Simulation summary

Within rev-vdW-DF2, HCHO adsorbed on Si-terminated ZrSi2(021) (axes c < a < b) (remark: this method missed its lab check on binding energies) is found to have a harmonic free energy of adsorption at 10 Pa and 200 °C of -0.60 eV, a harmonic free energy of adsorption at 10 Pa and 300 °C of -0.34 eV and a harmonic free energy of adsorption at 10 Pa and 400 °C of -0.09 eV.
the CH₃CH₂CH₃ adsorbate on the Al/Ni-terminated NiAl(110) facet was studied in r2SCAN+rVV10//rev-vdW-DF2 (remark: the same calculation in rev-vdW-DF2 missed its lab check on binding energies), where its harmonic free energy of adsorption at 10 Pa and 200 °C equals 0.76 eV, its harmonic free energy of adsorption at 10 Pa and 300 °C equals 0.97 eV and its harmonic free energy of adsorption at 10 Pa and 400 °C equals 1.18 eV.
Within optB88-vdW//rev-vdW-DF2, W((CH3)3CN)2(N(CH3)2)2 adsorbed on W(110) (remark: the same calculation in rev-vdW-DF2 missed its lab check on binding energies) is found to have a harmonic free energy of adsorption at 10 Pa and 200 °C of -2.76 eV, a harmonic free energy of adsorption at 10 Pa and 300 °C of -2.36 eV and a harmonic free energy of adsorption at 10 Pa and 400 °C of -1.96 eV.
CH₃NCH₂ adsorbed on Si-terminated IrSi(011) (axes b < a < c) was studied in optB88-vdW//rev-vdW-DF2 (remark: the same calculation in rev-vdW-DF2 missed its lab check on binding energies), where its harmonic free energy of adsorption at 10 Pa and 200 °C equals -0.32 eV, its harmonic free energy of adsorption at 10 Pa and 300 °C equals -0.05 eV and its harmonic free energy of adsorption at 10 Pa and 400 °C equals 0.21 eV.
SiH₃I adsorbed on Si-terminated t-WSi₂(112) was studied in r2SCAN+rVV10//rev-vdW-DF2 (remark: the same calculation in rev-vdW-DF2 missed its lab check on binding energies), where its harmonic free energy of adsorption at 10 Pa and 200 °C equals 0.63 eV, its harmonic free energy of adsorption at 10 Pa and 300 °C equals 0.86 eV and its harmonic free energy of adsorption at 10 Pa and 400 °C equals 1.08 eV.
chd adsorbed on N/Ti-terminated TiN(100) (chd: 1,3-cyclohexadiene) was studied in optB88-vdW//rev-vdW-DF2 (remark: the same calculation in rev-vdW-DF2 missed its lab check on binding energies), where its harmonic free energy of adsorption at 10 Pa and 200 °C equals 0.34 eV, its harmonic free energy of adsorption at 10 Pa and 300 °C equals 0.59 eV and its harmonic free energy of adsorption at 10 Pa and 400 °C equals 0.84 eV.
SiF4 adsorbed on Ir(111) was studied in rev-vdW-DF2 (remark: this method missed its lab check on binding energies), where its harmonic free energy of adsorption at 10 Pa and 200 °C equals 0.86 eV, its harmonic free energy of adsorption at 10 Pa and 300 °C equals 1.07 eV and its harmonic free energy of adsorption at 10 Pa and 400 °C equals 1.27 eV.
cyclo[CH₂CH₂CH₂CHCH] in the adsorbed state on the silicon-terminated (101̄1) facet of the hexagonal polymorph of MoSi₂ was studied in rev-vdW-DF2 (remark: this method missed its lab check on binding energies), where its harmonic free energy of adsorption at 10 Pa and 200 °C equals -0.07 eV, its harmonic free energy of adsorption at 10 Pa and 300 °C equals 0.21 eV and its harmonic free energy of adsorption at 10 Pa and 400 °C equals 0.49 eV.
CH3C(O)CHCCH2 adsorbed on Sc/Si-terminated ScSi(010) (axes c < a < b) was studied in optB88-vdW//rev-vdW-DF2 (remark: the same calculation in rev-vdW-DF2 missed its lab check on binding energies; the program warned about an electronic state), where its harmonic free energy of adsorption at 10 Pa and 200 °C equals -2.36 eV, its harmonic free energy of adsorption at 10 Pa and 300 °C equals -2.06 eV and its harmonic free energy of adsorption at 10 Pa and 400 °C equals -1.76 eV.
Within r2SCAN+rVV10//rev-vdW-DF2, the N(CH₃)₃ adsorbate on the Al/Sc-terminated Al₃Sc(111) facet (remark: the same calculation in rev-vdW-DF2 missed its lab check on binding energies) is found to have a harmonic free energy of adsorption at 10 Pa and 200 °C of 0.16 eV, a harmonic free energy of adsorption at 10 Pa and 300 °C of 0.41 eV and a harmonic free energy of adsorption at 10 Pa and 400 °C of 0.65 eV.
Within rev-vdW-DF2, the CH₃CHCH₂ adsorbate on the Al/Co-terminated CoAl(110) facet (remark: this method missed its lab check on binding energies) is found to have a harmonic free energy of adsorption at 10 Pa and 200 °C of -0.07 eV, a harmonic free energy of adsorption at 10 Pa and 300 °C of 0.20 eV and a harmonic free energy of adsorption at 10 Pa and 400 °C of 0.48 eV.
Within r2SCAN+rVV10//rev-vdW-DF2, Ti(CH₃)Cl₃* on γ-TiAl(110) with Al termination (remark: the same calculation in rev-vdW-DF2 missed its lab check on binding energies; the slab's lower magnetic state isn't used) is found to have a harmonic free energy of adsorption at 10 Pa and 200 °C of -1.03 eV, a harmonic free energy of adsorption at 10 Pa and 300 °C of -0.74 eV and a harmonic free energy of adsorption at 10 Pa and 400 °C of -0.45 eV.